Simulation summary

Task: estimate the r²SCAN result for Y$_3$PdNiCuSi$_3$ (space group P$\bar{6}$) (-2.4% biaxial strain in the (0001) plane).
Answer: lattice constant a 6.770 Å, lattice constant c 3.901 Å, density 6.215 g/cm³, mean distance to the nearest neighbour 2.627 Å, shortest distance from Pd to its first shell of neighbours 2.678 Å and longest distance from Pd to its first shell of neighbours 2.841 Å

Q: What does r²SCAN give for VCoGe (space group Pnma) (+2% biaxial strain in the (100) plane)?
A: The lattice constant a is 5.910 Å, the lattice constant b is 3.704 Å, the lattice constant c is 7.040 Å, the density is 7.865 g/cm³, the mean distance to the nearest neighbour is 2.398 Å and the shortest distance from Ge to its first shell of neighbours is 2.324 Å.

Task: estimate the r²SCAN result for Sc4GeSe3 (space group P2/c) (-1% biaxial strain in the (001) plane).
Answer: lattice constant a 6.672 Å, lattice constant b 7.695 Å, lattice constant c 6.755 Å, density 4.961 g/cm³, mean distance to the nearest neighbour 2.678 Å and shortest distance from Sc to its first shell of neighbours 2.637 Å

Q: What does r²SCAN+D3(BJ) give for C$_{16}$H$_6$Cl$_2$N$_4$ (space group P2$_1$/c) (at 6 GPa)?
A: The lattice constant a is 3.337 Å, the lattice constant b is 18.02 Å, the lattice constant c is 8.780 Å, the density is 2.141 g/cm³, the mean distance to the nearest neighbour is 1.248 Å and the shortest distance from C to its first shell of neighbours is 1.077 Å.